Computed values

* B2 cobalt monoaluminide (Pm-3m, no. 221), neutral Al vacancy, calculated in a cell of 32 atoms: DFT-PBEsol average displacement of first-nearest-neighbor atoms away from the defect site -0.012 angstrom, largest atomic shift in the host crystal 0.038 angstrom
* YIn2N3 (Immm), (001) surface, 5.0 Å film: SevenNet-l3i5 (machine-learned potential) surface energy 1.81 J/m²
* HfSnS2Se2 (Cm, no. 8), sheet, 1 layer thick: PBE+D3(BJ) cleaving energy 0.35 J/m²
* ordered TiS1.5Se0.5 (Cm, no. 8), sheet, 2 monolayers: DFT-r2SCAN (remark: doubtful) IP 6.43 eV
* LaScNb2O8 (I-4, no. 82): DFT-PBEsol hole eff. mass (directional harmonic avg.) 1.691 m0, ΔE_mix vs. I41/a LaNbO4 and I41/a ScNbO4 48.10 meV atom⁻¹
* hafnium oxysulfide (P213, no. 198), (001) face, 11.3-Å-thick slab: r2SCAN+rVV10 IP 5.29 eV
* boron nitride (P-6m2, no. 187), sheet, 1 layer thick: rev-vdW-DF2 (remark: without LO-TO splitting) highest optical phonon frequency at Γ 1343 1/cm
* CdZnIn4O8 (F-43m, no. 216), N dopant on an O site (next to 3 In and 1 Zn), 12.5% N doping: DFT-r2SCAN net spin magnetic moment per cell 1 μB